formula & symmetry & case & theory & remark & result \\
\hline
orthorhombic RuNi₃Ge₂Si₂ & #38 & -1% [010] uniaxial strain & r2SCAN & - & longest Ge–X distance (X = first-shell neighbor) 2.778 Å; avg. transverse strain εT 0.463 % \\
Sn2Ge3Se2Te3 & Imm2 & - & r2SCAN & doubtful & longest Ge–X distance (X = first-shell neighbor) 3.565 Å \\
monoclinic AgGe₂Te₃ & #15 & (010) in-plane biaxial strain of -2% & r2SCAN & - & longest Ge–X distance (X = first-shell neighbor) 3.034 Å; (010) out-of-plane strain 2.034 % \\
post-perovskite MgGeO₃ & #63 & (001) in-plane biaxial strain of +0.5% & r2SCAN & - & longest Ge–X distance (X = first-shell neighbor) 1.917 Å; (001) out-of-plane strain -0.203 % \\
monoclinic InGeS₃ & #12 & at p = 1 GPa & r²SCAN+D3(BJ) & - & longest Ge–X distance (X = first-shell neighbor) 2.260 Å; relative change in volume ΔV/V0 -2.844 % \\
orthorhombic Li₈SnGeO₈ & #38 & - & r2SCAN & - & longest Ge–X distance (X = first-shell neighbor) 1.783 Å \\
C54 TiGe₂ & #70 & +1.5% [010] uniaxial strain & r2SCAN & - & longest Ge–X distance (X = first-shell neighbor) 2.956 Å; avg. transverse strain εT -0.120 % \\
γ-PbGe₄O₉ & - & +2.4% [100] uniaxial strain & r2SCAN & - & longest Ge–X distance (X = first-shell neighbor) 1.948 Å; avg. transverse strain εT -0.675 % \\